compound	space group	case	method	remark	result
alpha-Al2O3	R-3c	Ga on Al's site next to Ga on Al's site, charge +1, spin 1/2, about C1 symmetry, nucleus: O with 4 Al at 1.89 to 2.08 Å, 2.42 Å from the atom with the most spin	HSE06	-	¹⁷O A-tensor eigenvalue of smallest magnitude 10.0 MHz; ¹⁷O principal hyperfine coupling constant (middle by magnitude) 10.1 MHz; largest-magnitude principal value of the ¹⁷O hyperfine tensor -113 MHz; core spin-polarisation contribution to A_iso(¹⁷O) 34.3 MHz
amorphous indium gallium zinc oxide with an atomic ratio of In:Ga:Zn = 1:4:1	-	Ga atom (bonded to 6 O; 3.65 Å from the defect) at interstitial H (charge +1; as a hydroxyl; nearest metals Ga at 2.5 Å, Ga at 2.6 Å, Ga at 2.6 Å, Ga at 3.1 Å and Ga at 3.2 Å)	LAK on r²SCAN geometries	such values missed their lab check; a learned potential made the glass	⁷¹Ga QCC (C_Q) 13.6 MHz
rutile SnO2	P42/mnm	N–F complex (N_O–F_O), charge +1, spin 1/2, about C2v symmetry, nucleus: N with 3 Sn at 2.09 to 2.15 Å, part of the defect and with the most spin	HSE06	-	isotropic hyperfine parameter A_iso of ¹⁴N 32.4 MHz; nitrogen-14 anisotropic hyperfine parameter (A∥ − a)/2 41.8 MHz; ¹⁴N NQCC 4.02 MHz; asymmetry of the EFG tensor 0.05; spin density integrated over the atom's Voronoi cell 0.938 electrons; s contribution to the site's PAW-sphere spin magnetisation 0.023 electrons
H interstitial near where Al2SiO5 meets the (0001) face of GaN	-	3.3 Å from interface 2 into the amorphous Al2SiO5, N-polar (000-1) GaN/Al2SiO5, 1 O neighbours in charge state +1, 2 Al in charge state -1, Fermi level at the valence-band maximum of GaN, referenced to H2 molecules	HISS	one site in one model; includes a wider rearrangement of the stack; not converged with the cell's size; not checked against measurements	ΔEf, charge state -1 3.52 eV
gaseous TiCpBr2	-	name: dibromo(cyclopentadienyl)titanium	CCSD(T)//ωB97X-D3(BJ)	not checked against measurements; a large triples correction	vertical ionization potential 7.58 eV
amorphous oxide of In and Zn in the atomic ratio 5:1	-	Zn atom (neighbours O at 1.93, 1.99, 2.01 and 2.05 Å; nearest metal In at 3.07 Å), pristine, quenched model 7	LAK ΔSCF on r²SCAN geometries	not checked against measurements; a learned potential made the glass	Zn 2p chemical shift in binding energy, referenced to the average of all Zn sites in the defect-free film 0.21 eV
hydroxylated (-111) surface of monoclinic HfO2 with 2.3 terminal and 2.3 bridging OH groups per nm²	-	V atom (in Cl2OV; bonded to O and 2 Cl, and to 2 O of the surface) of the adsorbed product of the step O-H* + VOCl3 → O-VOCl2* + HCl, adsorbate coverage of 0.76 per nm²	r²SCAN on r²SCAN+rVV10 geometries	the product may have lower forms; less sure, as electrons probably drifted into a level that the hole pulls down	final-state Bader charge of V, including the core-hole charge 1.80 e; Bader electrons gained by the adsorbate upon core-hole creation (overestimates the charge transfer) 0.67
cubic diamond (C)	-	C–As complex (C_i–As_C), lowest formation energy configuration for each q	HSE06	the spin is unsure	trap level Et − Ev (+/0) 1.32 eV; pressure coefficient of ε(+1/0) − EV -2 meV/GPa; pressure coefficient of the (+1/0) transition level relative to the conduction band, as depth below the CBM 8 meV/GPa